[ωB97M-V/SMD//B3LYP-D4 with no outer waters] [WO3(C9H6NO)(OH)]²⁻ dissolved in water, distorted octahedral, singlet, ligand bound by 1 phenolic O and 1 ring N; ligand, in any protonation state: 8-hydroxyquinolinate: W partial atomic charge (IAO) = 1.97 e, intrinsic atomic orbital charge on the 8-hydroxyquinolinate ligand = -0.56 e, q_IAO(OH ligand) = -0.63 e, mean IAO charge per oxido ligand = -0.92 e, most positive H atomic charge (IAO) = 0.368 e
[ωB97M-V/SMD//B3LYP-D4 with no outer waters] [WO2F(OH)3]³⁻ anion in water, spin-1/2, in a distorted octahedral environment: W partial atomic charge (IAO) = 1.82 e, intrinsic atomic orbital (IAO) partial charge of the F ligand = -0.75 e, mean IAO charge per oxido ligand = -1.04 e, ⟨q_IAO⟩ of the OH ligands = -0.67 e, most positive H atomic charge (IAO) = 0.360 e, net spin population (α − β) on W = 0.85